DFT results

crystal; space group; functional; remark; highest optical phonon frequency at Γ [cm-1]
monoclinic Bi4 S3 Te3; Cm; MACE-MPA-0 (machine-learned potential); without LO-TO splitting; 226
trigonal N2 Si1 Zn1; P3m1; PET-MAD-S 1.6 (machine-learned potential); without LO-TO splitting; 1020
rhombohedral S2 Te3 Zn5; R3m; PET-OMat-S+D3(BJ) (machine-learned potential); without LO-TO splitting; 319
rhombohedral Al4 Au1 Pd1; R-3m; PET-OMAD-S (machine-learned potential); without LO-TO splitting; 282